Simulation summary

r²SCAN+rVV10 run on F-covered W(110) (0.9 F atoms per nm² on the terrace), etch step *WF3 + *F → WF4(g) (the W is an adatom, and takes F from the terrace), lateral cell area of 1.13 nm² finished: zero-point-energy contribution to the activation barrier = -0.02 eV
optB88-vdW//r²SCAN+rVV10 run on AlN(0001), with NH2 on three in four of the top Al atoms and NH3 on the rest, carrying the product of Ru(tmm)(CO)3 → Ru(tmm)(CO)2* + CO, reaction Ru(tmm)(CO)2* + H2 → Ru(tmm)(CO)(H2)* + CO, lateral cell area: 1.00 nm² (remark: not checked against measurements; the adsorbed and transition states count from slightly different forms of the surface; the polar slab has an unscreened field; the precursor's own reaction is doubtful; the reference surface relaxed to a lower form) finished: transition-state energy relative to the adsorbed state = 2.11 eV
r²SCAN+rVV10 run on isolated slab with 8 metal-atom layers built from bulk P21/c HfO2 in the (110) orientation, NH-for-O exchange at a coverage of 3 per 38 Å² on each surface (remark: not checked against measurements) finished: distance between cation planes 1 and 2, counting inward from the surface (average of top and bottom faces) = 1.369 Å, distance between cation planes 2 and 3, counting inward from the surface (average of top and bottom faces) = 2.131 Å, distance between cation planes 3 and 4, counting inward from the surface (average of top and bottom faces) = 1.492 Å, distance between cation planes 4 and 5, counting inward from the surface (average of top and bottom faces) = 2.115 Å
r²SCAN-D4//ωB97X-D3(BJ) run on appearance of Cl⁺ from gaseous MoFCl5 under electron impact (co-products: MoFCl4 + 2 e⁻) (remark: not checked against measurements) finished: minimum energy thermochemically required for the reaction at 0 K = 14.78 eV
HSE06 run on interstitial H atom in the vicinity of the a-HfO2/a-InGa3Zn2O8 interface, on the a-HfO2 side, 3.8 Å from interface 2, bonds: 1 O at charge +1, 3 Hf at charge -1 (remark: one site in one model; a metastable level; includes a wider rearrangement of the stack; this method missed its lab check) finished: thermodynamic transition level ε(0/-1) relative to the valence band maximum of amorphous InGa3Zn2O8 = 1.91 eV, trap depth below the conduction band of amorphous InGa3Zn2O8, 0/-1 transition = 0.95 eV, thermodynamic transition level ε(0/-1) relative to the valence band maximum of amorphous HfO2 = 1.81 eV, trap depth below the conduction band of amorphous HfO2, 0/-1 transition = 3.74 eV
HSE06 run on 4H-SiC (space group P6_3mc), oxygen at an interstitial site neighboring hydrogen at an interstitial site, lowest-energy configuration for each charge state (remark: not checked against measurements) finished: trap level E_t − E_v (1+/1-) = 2.42 eV, pressure derivative of the (+1/-1) level position above the valence-band maximum = 4 meV/GPa, pressure coefficient of the (+1/-1) transition level relative to the conduction band, as depth below the CBM = -2 meV/GPa
r²SCAN-D4//ωB97X-D3(BJ) run on dissociative attachment process e + AgCl(PH3) → Cl⁻ + Ag(PH3) in the gas phase (remark: not checked against measurements) finished: minimum energy thermochemically required for the reaction at 0 K = 0.79 eV
r²SCAN+rVV10//rev-vdW-DF2 run on the reaction Al(CH2CHCH2)Cl* → AlCl* + CH2CHCH2* on Al/Co-terminated CoAl(110) (remark: the same calculation in rev-vdW-DF2 missed its lab check; the slab's lower magnetic state isn't used) finished: intrinsic activation energy of the surface step, from the adsorbed reactant = 0.13 eV
transition-state theory on r²SCAN+rVV10 run on Ru(0001) with 6.0 Cl per nm² on its terrace, etch step *RuOCl + *Cl → RuOCl2(g) (the Ru is an adatom, and takes Cl from the terrace), 1.01 nm² cell (remark: not checked against measurements; a higher saddle may lie on the way; the products lie above the transition state; the saddle may be that of another motion) finished: log10 of the first-order rate constant k (s⁻¹) for crossing the barrier at 25 °C = 6.7, log10 of the first-order rate constant k (s⁻¹) for crossing the barrier at 250 °C = 9.0, log10 of the first-order rate constant k (s⁻¹) for crossing the barrier at 600 °C = 10.2
LAK on r²SCAN geometries run on amorphous mixed oxide of indium, gallium and zinc in the atomic proportions 2:1:2, Zn atom (bonded to 5 O at 1.95 to 2.46 Å), sample 4, generated by quenching, no defect introduced (remark: such values missed their lab check; a learned potential made the glass) finished: electric quadrupole interaction constant C_Q(⁶⁷Zn) = -21.6 MHz
r²SCAN+rVV10 run on amorphous MgSiO3, reaction Mg-O + HF → Mg-F + H-O of one molecule with one Mg-O bond, at one 3.05 Å bond picked as typical, with the attacked Mg bonded to 5 O, and the leaving O to 2 Si at angles of 77° and 149° to the bond (remark: barely checked against measurements; a learned potential made the glass; other bonds change too; probably about 0.2 eV too low, to judge by coupled cluster on molecules; the search is unsure in glasses with a metal; the attacked bond doesn't fully break; counted from a lower form of the glass) finished: energy of the activated complex relative to the free gas and the bare glass = 0.39 eV
HSE06 + Boltzmann transport with a constant mean free path run on YPd (space group Cmcm), DFT-r2SCAN optimised structure, a_0 < c_0 < b_0 (remark: not checked against measurements) finished: orbital magnetoresistance with the field perpendicular to the current (three-axis average, field × mean free path = 100 T nm) = 0.55 %, orbital magnetoresistance with the field perpendicular to the current (three-axis average, field × mean free path = 1000 T nm) = 21 %, orbital LMR at B × MFP = 100 T nm (mean of three axes) = 0.27 %, orbital LMR at B × MFP = 1000 T nm (mean of three axes) = 12 %
DD-r²SCAN run on Si2N2O (space group Cmc2_1), hydrogen at an interstitial site neighboring a boron-for-silicon substitution, lowest-energy configuration for each charge state (remark: not checked against measurements) finished: trap level E_t − E_v (1+/0) = 1.05 eV, pressure derivative of the (+1/0) level position above the valence-band maximum = 57 meV/GPa, pressure coefficient of the (+1/0) transition level relative to the conduction band, as depth below the CBM = 7 meV/GPa
LC-ωPBE-D3(BJ)/SMD//B3LYP-D4 run on the aqueous cleavage of the Si-N bond of Si(OH)3-NHSi(OH)3 (a cluster model of silicon nitride) by OH⁻, 3 further explicit waters, etchant at 1 mol/L, associative path (remark: this method missed its lab check) finished: Gibbs free energy of the product complex relative to the separated reactants at 25 °C = -55.2 kJ mol⁻¹
HISS run on zinc-blende GaP (space group F-43m), O on P's site next to Zn on Ga's site, net spin 1 μB at charge -1 and 0 μB at charge -2 (remark: one charge is never the lowest (negative U); the pair isn't bound at some charges; such values missed their lab check) finished: relaxation energy in charge state -1, from the equilibrium geometry of charge state -2 = 1.45 eV, relaxation energy in charge state -2, from the equilibrium geometry of charge state -1 = 0.50 eV
rev-vdW-DF2 run on Ge(100)-(2×1), with one H on each dimer atom, band of the symmetric Si-C stretch of CH3 bonded to Si (one mode per cell) at the reacting site after the step Ge-H* + SiMe3(NMe2) → Ge-SiMe3* + HNMe2, 1.3 nm² cell (remark: not checked against measurements; the product may have lower forms) finished: out-of-plane IR intensity per cell = 6.4 km/mol
transition-state theory on r²SCAN-D4//PBE0-D3(BJ) run on gas-phase reaction SeH(OSiMe3) → Se + SiMe3(OH) (remark: not checked against measurements; the products need a change of spin) finished: log10 of the high-pressure-limit rate constant in s⁻¹ at 200 °C = -5.0, log10 of the high-pressure-limit rate constant in s⁻¹ at 300 °C = -1.9, log10 of the high-pressure-limit rate constant in s⁻¹ at 400 °C = 0.4
r²SCAN on r²SCAN+rVV10 geometries run on clean NiSi(010) (Pnma setting, b the shortest axis), Cl atom (bonded to Ta; Cl-Ta 2.27 Å) of intact adsorbed TaCl5, areal coverage of 0.89 per square nanometer (remark: the thin slab distorts; the surface is metastable, as it has a lower form; at best metastable, as a reacted form is lower) finished: Bader effective charge of chlorine in the ground state = -0.50 e, q_Bader(Cl) with the core hole (hole charge included) = 0.02 e, Bader electrons gained by the adsorbate upon core-hole creation (overestimates the charge transfer) = 0.77
ωB97M-V//r²SCAN+rVV10 run on (0001) surface of GaN with hydrogen coverage outside the reaction site and a single aluminum atom in the nearest like top-layer position not bonded to that site, reaction NH3(g) + CH3* → NH2* + CH4(g) (exchange with a surface group; the molecule's H atom bonds to the surface group's C atom, and the rest of the molecule stays on the surface) at a surface Ga atom, fractional H surface coverage 0.75, Ga-H at a neighbouring site, slab supercell with 1.05 nm² surface area per side (remark: not checked against measurements; includes a rearrangement after desorption) finished: E_des (product) = -0.09 eV
rev-vdW-DF2 on r²SCAN+rVV10 geometries run on hydrogenated amorphous silicon nitride (SiN:H) with 20% H (modelled as Si44N62H26), reaction Si-H + HF → Si-F + H2 of one molecule with one Si-H bond, at one 1.49 Å bond picked for a low product, with the attacked Si bonded to 1 H and 3 N, and the leaving H to 1 Si (remark: barely checked against measurements; the glass is a bond-switching model; probably about 0.2 eV too low, to judge by coupled cluster on molecules) finished: energy of the activated complex relative to the free gas and the bare glass = 0.89 eV, activation energy relative to the molecule's lowest-energy state next to the bond = 0.95 eV
PBEsol run on cubic zinc-blende Al0.75Sc0.25N with 4.17% of the cations substituted by In, zero external stress, random alloy modelled by one Al34Sc12In2N48 SQS (remark: not checked against measurements) finished: energy relative to the wurtzite phase = 89.7 meV per formula unit
r2SCAN run on amorphous InGaZnO4 cooled from the melt at 3 K/ps, 24 Zn atoms, sample 2, generated by quenching, no defect introduced (remark: not checked against measurements; a learned potential made the glass) finished: mean Zn 1s core-level binding-energy shift in the initial-state approximation for the 20 sites bonded to 4 O, with respect to the mean of all Zn sites = -0.01 eV, mean Zn 1s core-level binding-energy shift in the initial-state approximation for the 4 sites bonded to 5 O, with respect to the mean of all Zn sites = 0.03 eV
scalar-relativistic Hartree-Fock run on isolated neutral Ne–Al diatomic system, lowest-energy electronic solution found, vs. two non-interacting atoms (remark: not checked against measurements; the basis may hold a barely bound electron too tightly) finished: interaction energy at a separation of 0.125 Å = 6879.7 eV
ωB97M-V/SMD//B3LYP-D4 run on aqueous cleavage of the Si-Si bond of Si(OH)-Si across the dimer of a nine-atom cage cut from Si(100) and capped with H (a cluster model of silicon) by F⁻, with 3 extra explicit water molecules and 1 M etchant, via an associative route (remark: this method missed its lab check) finished: activation free energy at 25 °C (largest rise from the reactants or any earlier minimum) = 72.9 kJ mol⁻¹, log10(k_Eyring/s⁻¹) per bond at 25 °C with 1 mol/L etchant = 0.0, log10 of the dilute-limit bimolecular TST rate constant per bond in M⁻¹ s⁻¹ at 25 °C = 0.0